Simulation summary

Task: estimate the HSE result for a (100)-oriented surface of Pd3InSn (C2/m, no. 12) (14.6 Å film).
Answer: electronic density of states near the Fermi level (within about 0.2 eV) 0.282 states/eV per atom

Q: What does r²SCAN give for SrMg2Au (Cmcm, no. 63)?
A: The electronic density of states near the Fermi level (within about 0.2 eV) is 0.507 states/eV per atom.

Q: What does v2-sregTM give for ScZrPSe (R3m, no. 160)?
A: The electronic density of states near the Fermi level (within about 0.2 eV) is 0.294 states/eV per atom and the average Fermi velocity is 3.164 10⁵ m/s.

Q: What does r2SCAN+rVV10 give for a (10-11)-oriented surface of Ni3Sn2 (R-3m, no. 166) (13.2 Å film)?
A: The electronic density of states near the Fermi level (within about 0.2 eV) is 0.657 states/eV per atom.

Task: estimate the optPBE-vdW result for a (100)-oriented surface of WCr5 (C2/m, no. 12) (8.6 Å film).
Answer: electronic density of states near the Fermi level (within about 0.2 eV) 0.964 states/eV per atom

Q: What does HSE give for MgHf2In3 (Cmmm)?
A: The electronic density of states near the Fermi level (within about 0.2 eV) is 0.294 states/eV per atom.

Q: What does optPBE-vdW give for a (11-20)-oriented surface of Pd2Ni2AgIn5 (P3m1, no. 156) (8.8 Å film)?
A: The electronic density of states near the Fermi level (within about 0.2 eV) is 0.561 states/eV per atom.

Q: What does MS0 give for WNi3Zn2 (P4/mmm, no. 123)?
A: The electronic density of states near the Fermi level (within about 0.2 eV) is 0.567 states/eV per atom.

Q: What does r²SCAN give for the (100) surface of Au3AgIn5 (I-4m2) (9.2 Å film)?
A: The electronic density of states near the Fermi level (within about 0.2 eV) is 0.390 states/eV per atom.

Task: estimate the r²SCAN result for a (010)-oriented surface of Ti2GaSi3 (Amm2, no. 38) (5.3 Å film).
Answer: electronic density of states near the Fermi level (within about 0.2 eV) 0.875 states/eV per atom

Q: What does LDA give for a (100)-oriented surface of ZrV2B2 (I4/mmm, no. 139) (10.2 Å film)?
A: The electronic density of states near the Fermi level (within about 0.2 eV) is 0.684 states/eV per atom.

Q: What does r²SCAN give for FePt2Au (P4/mmm, no. 123)?
A: The electronic density of states near the Fermi level (within about 0.2 eV) is 0.499 states/eV per atom, the average Fermi velocity is 5.883 10⁵ m/s, the spin polarization near the Fermi level is -41.71 % and the highest spin magnetic moment among all atomic sites is 3.396 Bohr magnetons.